First-principles data

PBEsol on HSE06 geometries gives the vacancy–S complex (VN–SN) in aluminium nitride (charge +1, spin 1/2, about C1 symmetry, nucleus: Al with 3 N at 1.88 to 1.90 Å, 2.67 Å from the atom with the most spin) an aluminum-27 nuclear quadrupole coupling eQV_zz/h of 9.25 MHz and a net unpaired spin inside the atomic Voronoi polyhedron of 0.134 electrons.